Computed values

Within r2SCAN+U, CrVO3 (space group P63/mmc, #194) is found to have a net magnetization of 1.0 μB per atom.